First-principles data

| formula | symmetry | functional | energy above the convex hull [meV/atom] | crystal binding energy relative to isolated atoms [eV atom⁻¹] | calculated density [g cm⁻³] |
|---|---|---|---|---|---|
| C22H18O6 | C2 | r²SCAN+rVV10 | 242 | 5.19 | 1.53 |